[DFT (r2SCAN)] TiAuAl (F4̄3m): E_f = -0.51 eV atom⁻¹
[DFT (r2SCAN)] CaAl2Si2As2 (R-3m): E_f = -0.60 eV atom⁻¹
[DFT (r2SCAN)] Cs2RbCa2Mo2O8(AsO4) (C2/c): E_f = -2.40 eV atom⁻¹
[r²SCANh] CaHg3Ti4O12 (R3): E_f = -2.45 eV atom⁻¹
[r²SCAN+rVV10] arsenopyrite-type FeAsSe: E_f = -0.28 eV atom⁻¹
[DFT (r2SCAN)] LaSeS (P21/c): E_f = -2.10 eV atom⁻¹
[DFT (r2SCAN)] NbIr₂B₂ (R3m): E_f = -0.55 eV atom⁻¹
[DFT (r2SCAN)] Al₂GeO₅ (Imm2): E_f = -2.73 eV atom⁻¹
[r²SCAN+rVV10] CsGaSe₂-mC64: E_f = -1.18 eV atom⁻¹
[r²SCAN+rVV10] Ba6SrBi3F8 (P4/mmm): E_f = -3.18 eV atom⁻¹
[hybrid DFT (HSE06)] GeSiB2As4O13 (P1): E_f = -1.79 eV atom⁻¹
[HSE06+D3] GaSe (gallium selenide) (I4/mcm): E_f = -0.53 eV atom⁻¹; vs observed: GaSe (phase not stated): formation enthalpy = -35 kcal/mol (298 K, combustion calorimetry)
[r²SCAN+U] Zn₂Mo₃O₈ (P6₃mc): E_f = -1.85 eV atom⁻¹
[DFT (r2SCAN)] Si3O6I (C2/m): E_f = -2.69 eV atom⁻¹
[hybrid DFT (HSE06)] BeH₂ (beryllium hydride) (P4₁2₁2): E_f = -0.07 eV atom⁻¹; vs observed: BeH2 (phase not stated): formation enthalpy = -4.6 kcal/mol (298.15 K)
[DFT (r2SCAN)] L21 LaAu₂In: E_f = -0.76 eV atom⁻¹